{"formula": "α-cristobalite SiO2(101) with 4.9 single silanols per nm²", "case": "gain peak (mostly the bend of OH bonded to Al and Si) in the infrared difference spectrum (after less before, reacting groups only, field normal to the surface, 20 cm-1 line width) of the step O-SiMe3* + AlMe3 → O-AlMe2* + SiMe4 (earlier: SiMe3(NMe2) binds at O-H and loses NMe2 as HNMe2), 1.6 nm² cell", "xc": "r2SCAN+rVV10", "remark": "such values missed their lab check in r2SCAN+rVV10; the product may have lower forms", "harmonic wavenumber [cm-1]": 1172}